Calculated properties

r2SCAN+U gives FeAgRb₂F₆ (#225) a mean Bader effective charge QB of Rb of 0.91 e, a mean Bader effective charge QB of Ag of 0.81 e, a mean Bader effective charge QB of Fe of 2.11 e and a mean Bader effective charge QB of F of -0.79 e. r2SCAN gives Ga₅Rh₆Nb (#71) a mean Bader effective charge QB of Nb of 1.45 e, a mean Bader effective charge QB of Rh of -0.72 e and a mean Bader effective charge QB of Ga of 0.57 e. r2SCAN gives Zn₂Cu₂NbTi₂ (#12) a mean Bader effective charge QB of Ti of 1.13 e, a mean Bader effective charge QB of Nb of 0.28 e, a mean Bader effective charge QB of Cu of -0.73 e and a mean Bader effective charge QB of Zn of -0.54 e. r2SCAN+rVV10 predicts that RhPtBi4 (P21/c) has a mean Bader effective charge QB of Rh of -0.58 e, a mean Bader effective charge QB of Pt of -0.84 e and a mean Bader effective charge QB of Bi of 0.36 e. r2SCAN gives Au₂AgMg₃ (#164) a mean Bader effective charge QB of Mg of 1.60 e, a mean Bader effective charge QB of Ag of -1.03 e and a mean Bader effective charge QB of Au of -1.88 e. r2SCAN gives Y3Mg3CuGaAl (P-6) a mean Bader effective charge QB of Y of 1.48 e, a mean Bader effective charge QB of Mg of 1.29 e, a mean Bader effective charge QB of Cu of -3.08 e, a mean Bader effective charge QB of Ga of -2.64 e and a mean Bader effective charge QB of Al of -2.62 e. r2SCAN+rVV10 predicts that C10H4Cl6N2 (C2/c) has a mean Bader effective charge QB of C of 0.31 e, a mean Bader effective charge QB of H of 0.12 e, a mean Bader effective charge QB of N of -1.27 e and a mean Bader effective charge QB of Cl of -0.17 e. r2SCAN predicts that ZnCu₂PtSc₄ (#166) has a mean Bader effective charge QB of Sc of 1.54 e, a mean Bader effective charge QB of Pt of -2.36 e, a mean Bader effective charge QB of Cu of -1.25 e and a mean Bader effective charge QB of Zn of -1.29 e. r2SCAN gives TiTa5Sn2 (P-4m2) a mean Bader effective charge QB of Ti of 1.09 e, a mean Bader effective charge QB of Ta of 0.18 e and a mean Bader effective charge QB of Sn of -1.00 e. r2SCAN gives Zn₄Pd₂Y (#136) a mean Bader effective charge QB of Y of 1.77 e, a mean Bader effective charge QB of Pd of -1.08 e and a mean Bader effective charge QB of Zn of 0.10 e. r2SCAN+rVV10 gives Cd₃Ca₅Br₁₆ (#8) a mean Bader effective charge QB of Ca of 1.56 e, a mean Bader effective charge QB of Cd of 1.09 e and a mean Bader effective charge QB of Br of -0.69 e. r2SCAN+rVV10 gives C25H25BrO5 (P1) a mean Bader effective charge QB of C of 0.19 e, a mean Bader effective charge QB of H of 0.06 e, a mean Bader effective charge QB of O of -1.19 e and a mean Bader effective charge QB of Br of -0.10 e.